formula	space group	theory	formation enthalpy [eV atom⁻¹]
Cu4Hf3Ge2	P-62m, #189	r²SCAN-L	-0.41